r²SCAN run on Cu5BaP3 in Cmcm, no. 63 finished: unscreened Drude plasma frequency ħω_p = 3.38 eV, minimum unscreened ħω_p over polarizations = 2.17 eV, lowest plasmon energy = 13.94 eV, solar absorptance of an opaque sample = 54 %, visible light transmittance of a 10 nm film = 37 %, width of the hyperbolic region = 0.00 eV
r²SCAN+rVV10 run on SrLaSe2 in P4/mmm finished: unscreened Drude plasma frequency ħω_p = 4.10 eV, minimum unscreened ħω_p over polarizations = 3.91 eV, lowest plasmon energy = 11.32 eV, solar absorptance of an opaque sample = 62 %, visible light transmittance of a 10 nm film = 83 %, width of the hyperbolic region = 0.00 eV